Crystal	Space group	System	measured	Method	Remark	Result
AlBa2Pd6Sb	R-3m, No. 166	-	-	optB88-vdW	-	D(E) averaged from about 0.2 eV below to about 0.2 eV above E_F 0.378 states/eV per atom
FeGeU	P21/m, No. 11	silicon replacing germanium (SiGe) (3-fold site), 1 out of 8	-	LDA	-	D(E) averaged from about 0.4 eV below to about 0.4 eV above E_F 1.537 states/eV per atom; spin polarization around the Fermi energy 21.32 %; total magnetization of the cell 4.662 μB; maximum atom-resolved spin moment 0.995 μB
ordered Hf0.5Zr1.5Pd	P4mm, No. 99	-	-	PBEsol	-	D(E) averaged from about 0.2 eV below to about 0.2 eV above E_F 0.685 states/eV per atom; shear modulus (VRH average) 54.83 GPa; VRH-averaged elastic modulus E 145.4 GPa; c11 218.2 GPa; c12 99.59 GPa; c13 114.2 GPa
tetragonal S2Si	-	magnesium replacing silicon (MgSi), 1 out of 8	-	mBJ	-	theoretical largest gap near E_F 3.459 eV; theoretical HOMO-LUMO gap 0.047 eV
MnNi2Zn	Fm-3m, No. 225	neutral nickel vacancy (VNi), calculated in a cell of 32 atoms	-	PBEsol	-	D(E) averaged from about 0.4 eV below to about 0.4 eV above E_F 0.584 states/eV per atom; spin polarization around the Fermi energy -16.78 %; total magnetization of the cell 33.48 μB; maximum atom-resolved spin moment 3.380 μB
Ge6SSe4Te	P1	neutral Te interstitial, 24-atom cell, from the pure elements	-	PET-MAD-S 1.6 (machine-learned potential)	-	energy of formation 1.60 eV
ordered Rb0.25K0.75Cl2	P1, No. 1	-	-	PET-MAD-S 1.6 (machine-learned potential)	-	bulk elastic modulus 13 GPa
ordered Cd0.25Zn0.375Hg0.375S0.75Se0.25	P1, No. 1	-	-	HSE06	doubtful: it includes the strain energy of another functional's geometry	mixing enthalpy with respect to Cm CdZn3S3Se and Cm CdHg3S3Se 1.284 meV per atom
Pd12Ti3Y	P4/mmm, No. 123	neutral boron interstitial (B_i), 32 atoms per supercell, pure elements as reference	-	optB88-vdW	doubtful: it includes the strain energy of another functional's geometry	energy of formation 1.05 eV
Ga4SrY	I-4m2, No. 119	-	-	PBEsol	-	enthalpy of formation -0.57 eV/atom
MnNi3	P63/mmc, No. 194	-	MnNi3 (Pm-3m): ordered moment 3.18 μB (for Mn, ordered alloy, average Mn moment)	r2SCAN+rVV10	-	D(E) averaged from about 0.2 eV below to about 0.2 eV above E_F 0.653 states/eV per atom; spin polarization around the Fermi energy -50.00 %; maximum atom-resolved spin moment 3.645 μB
monoclinic NaSbS2	C2/c	(001) surface, 5.7 Å film	-	LDA	-	E_vac − E_CBM 4.18 eV